{"compound": "RaSr2S3", "space_group": "P-3m1", "system": "neutral Ra vacancy (V_Ra), calculated in a cell of 24 atoms", "method": "DSH", "largest atomic spin magnetic moment [μ_B]": 0.283}